Computed values

According to DFT-PBEsol, a (101)-oriented surface of Hf4MoGe3 (I4/mcm) (slab thickness = 9.3 Å) has a WF of 3.88 eV.
At the DFT (r2SCAN) level, a (001)-oriented surface of HfCrAl4 (Pmma) (slab thickness = 6.6 Å) shows a WF of 4.35 eV.
According to DFT-PBEsol, a (001)-oriented surface of MnGaSi (I4/mmm) (slab thickness = 9.2 Å) has a WF of 3.65 eV.
At the hybrid DFT (HSE06) level, the (111) surface of Ti6In2N (Fm-3m) (19.1 Å film) shows a WF of 4.55 eV.
At the optPBE-vdW level, a (001)-oriented surface of LaFeAl4 (Pmma) (slab thickness = 6.9 Å) shows a WF of 3.27 eV.
According to DFT-PBEsol, a (010)-oriented surface of delta-Mn2GeO4 (slab thickness = 13.9 Å) (remark: not the ground state) has a WF of 4.01 eV.
According to r²SCAN+SOC, a (11-20)-oriented surface of InSn2Te3 (P-3m1) (slab thickness = 6.6 Å) has a WF of 4.47 eV.
According to hybrid DFT (HSE06), a (110)-oriented surface of CaLaZnIn (F-43m) (slab thickness = 8.0 Å) has a WF of 3.44 eV.